With LDA (VWN), we obtain for NbTiCSi (space group P4/mmm, #123) a density of states within about 0.2 eV of the Fermi level of 0.451 states/eV per atom and a mean Fermi velocity of 4.742 10⁵ m/s.
Calculations on Cr2PBr2I (space group Pmm2, #25) (under +4.5% shear between [100] and [001]) with LDA yield a density of states within about 0.2 eV of the Fermi level of 0.310 states/eV per atom, a spin polarisation near the Fermi level of 99.99 % and a largest spin moment on one atom of 3.588 μB.
Calculations on MgHg2Zn2O5 (space group C2/m, #12) with AM05 yield a density of states within about 0.2 eV of the Fermi level of 0.075 states/eV per atom.
Calculations on MoSi2-type AlAu2 with PBE yield a density of states within about 0.2 eV of the Fermi level of 0.239 states/eV per atom and a mean Fermi velocity of 11.64 10⁵ m/s.
Calculations on Ag2CdPb (space group Fm-3m, #225) with r2SCAN yield a density of states within about 0.2 eV of the Fermi level of 0.305 states/eV per atom and a mean Fermi velocity of 12.48 10⁵ m/s.
With PBEsol, we obtain for HgInO2 (space group R-3m, #166) a density of states within about 0.2 eV of the Fermi level of 0.392 states/eV per atom and a mean Fermi velocity of 3.493 10⁵ m/s.
With PW91, we obtain for hexagonal tantalum diboride a density of states within about 0.2 eV of the Fermi level of 0.339 states/eV per atom and a mean Fermi velocity of 8.726 10⁵ m/s.
With PBEsol, we obtain for silver aluminium telluride (space group P-3m1, #164) (+3% biaxial strain in (0001), no Poisson relaxation) (remark: doubtful) a density of states within about 0.2 eV of the Fermi level of 0.168 states/eV per atom.
Calculations on Ga3NAs2 (space group P3m1, #156) with PBE yield a density of states within about 0.2 eV of the Fermi level of 0.102 states/eV per atom.
Calculations on Co2PI (space group R-3m) with PBEsol yield a density of states within about 0.2 eV of the Fermi level of 0.724 states/eV per atom and a mean Fermi velocity of 2.601 10⁵ m/s.
Calculations on AgCuZn2 (space group P4/mmm, #123) (+1.5% [110] uniaxial strain) with PBE yield a density of states within about 0.2 eV of the Fermi level of 0.255 states/eV per atom, a mean Fermi velocity of 12.24 10⁵ m/s, an energy relative to the unstrained cell of 0.813 meV/atom and a uniaxial stress, positive in tension of 0.936 GPa.
Calculations on δ-tantalum mononitride with MS2 (remark: doubtful) yield a density of states within about 0.2 eV of the Fermi level of 0.377 states/eV per atom.
With r2SCAN, we obtain for δ′-niobium mononitride a density of states within about 0.2 eV of the Fermi level of 0.298 states/eV per atom, a mean Fermi velocity of 4.348 10⁵ m/s and an energy relative to the rocksalt structure of -20.09 meV/atom.
With r2SCAN, we obtain for lithium osmate (space group R-3c, #167) a density of states within about 0.2 eV of the Fermi level of 0.521 states/eV per atom.
With PBE, we obtain for TaVRe (space group Imma) a density of states within about 0.2 eV of the Fermi level of 0.886 states/eV per atom.
Calculations on Ni3Cu5 (space group P2/m, #10) with PBE (remark: doubtful) yield a density of states within about 0.2 eV of the Fermi level of 0.855 states/eV per atom.